crystal & symmetry & system & functional & remark & result \\
\hline
trigonal Sr3Ag2Mg2P4 & P-3m1 & biaxially strained by -2% in the (10-10) plane & DFT (r2SCAN) & - & c-axis lattice parameter 15.26 Å; ρ 4.334 g/cc; nearest-neighbor distance averaged over all atoms 2.711 Å; shortest Sr–neighbor distance in the first coordination shell 3.109 Å; first-shell Sr bond distance (max.) 3.661 Å; strain component in the direction normal to (10-10) 1.110 % \\
tetragonal BaSr3Ni4Si4 & I4mm & biaxially strained by +0.75% in the (100) plane & DFT (r2SCAN) & - & c-axis lattice parameter 18.27 Å; ρ 4.178 g/cc; nearest-neighbor distance averaged over all atoms 2.599 Å; shortest Ni–neighbor distance in the first coordination shell 2.271 Å; first-shell Ni bond distance (max.) 2.286 Å; strain component in the direction normal to (100) -0.362 % \\
tetragonal AcZn2PN4 & I-42m & biaxially strained by +2.25% in the (100) plane & DFT (r2SCAN) & - & c-axis lattice parameter 7.252 Å; ρ 7.220 g/cc; nearest-neighbor distance averaged over all atoms 1.885 Å; shortest Ac–neighbor distance in the first coordination shell 2.585 Å; first-shell Ac bond distance (max.) 2.585 Å; strain component in the direction normal to (100) -1.994 % \\
tetragonal SnTiO3 & P4mm & - & DFT (r2SCAN) & doubtful: two programs disagree under PBEsol & c-axis lattice parameter 4.548 Å \\